Computed values

* TaSiC2 in P3m1: MS2 (remark: doubtful: it includes the strain energy of another functional's geometry) formation energy 0.12 eV/atom
* Ba2ZrGeO6 in P4/mmm, no. 123: r2SCAN meta-GGA formation energy -3.04 eV/atom
* Co3Ni3Pd2 in Pmmm: r2SCAN meta-GGA (remark: doubtful: it includes the strain energy of another functional's geometry) formation energy 0.04 eV/atom
* Ca2CoO3 in Immm, no. 71: vdW-DF2 (remark: doubtful: it includes the strain energy of another functional's geometry) formation energy -2.59 eV/atom
* SrCa3Pt2Pd in R-3m, no. 166, ordered R-3m structure with 25% unlike-atom pairs: r2SCAN meta-GGA formation energy -0.79 eV/atom
* Cu2HgGeS2Te2 in C2, no. 5: PET-OMat-S (machine-learned potential) formation energy -0.19 eV/atom
* NaCu4S4 in P-3m1: r2SCAN meta-GGA formation energy -0.50 eV/atom
* MgPt8 in I4/mmm, no. 139: r2SCAN meta-GGA formation energy -0.30 eV/atom
* HfZr3Mo2Ge4 in Amm2, no. 38: OFR2 (remark: doubtful: it includes the strain energy of another functional's geometry) formation energy -0.69 eV/atom
* Zn3SnPb2As3Sb3 in Cm, no. 8: HSE06 hybrid DFT formation energy -0.07 eV/atom
* Ba10N4SeS3 in P1: HSE06 hybrid DFT formation energy -1.17 eV/atom
* Al2PSb in Ama2, no. 40: rSCAN (remark: doubtful: it includes the strain energy of another functional's geometry) formation energy -0.47 eV/atom